First-principles data

BeSSe4Zn4 [#160] by HSE06 hybrid DFT → calculated band gap 2.7 eV
Cu2GeMgTe4 [#121], +3% biaxial strain in the (001) plane by PBEsol+D3(BJ) (remark: doubtful: the gap is so narrow that the bands may be crossed or inverted) → calculated band gap 0.1 eV
Ba2CaSnTe4 [#10] by HSE06 hybrid DFT → calculated band gap 2.1 eV
InGa4PBi4 [R3m] by DFT (PBEsol) → calculated band gap 0.0 eV